compound  symmetry  functional  remark  result
FNSr  C2/m, monoclinic  r²SCAN  -  Bader volume averaged over Sr sites 16.8 Å3; Bader volume averaged over N sites 15.1 Å3; Bader volume averaged over F sites 15.6 Å3
Au3Zn5  Cmmm, orthorhombic  r²SCAN  -  mean atomic volume 15 Å³ per atom
Al8DyMn4  I4/mmm, tetragonal  r²SCAN  -  elastic stiffness constant C11 240 GPa; elastic stiffness constant C12 29.1 GPa; elastic stiffness constant C13 33.3 GPa; elastic stiffness constant C33 201 GPa; elastic stiffness constant C44 76.6 GPa; elastic stiffness constant C66 72.9 GPa
KRb2Te4U  P2/m, monoclinic  r²SCAN+rVV10  -  U spin moment magnitude (with SOC) 1.55 μB
Sc3Al  Pm-3m  r²SCAN  -  partial DOS of Sc 3d states at E_F per eV and Sc atom 0.86; partial DOS of Al 3p states at E_F per eV and Al atom 0.17
MoFeAs  Pnma  r²SCAN  -  net magnetization 0.0 Bohr magnetons per atom
Li4Pu3S8Sb  R-3m, rhombohedral  r²SCAN  -  m*_DOS (electrons) 15 m_e; effective conduction band density of states (300 K) 1.4e+21 per cm³; separation between the lowest conduction band and the next one of the same spin 0.00 eV; energy separation to the opposite-spin conduction band minimum 0.53 eV; hole effective mass 38 m_e; density of states effective mass of holes 14 m_e
Cu2MgRhSc4  R-3m, rhombohedral  r²SCAN  metallic, and in good metals electrons carry most of the heat  B/G 2.68; longitudinal wave velocity 5.13 km s⁻¹; transverse sound velocity 2.56 km s⁻¹; mean sound velocity v_m 2.87 km s⁻¹; θ_Debye 325 K; minimal lattice thermal conductivity (k_min) 0.82 W m⁻¹ K⁻¹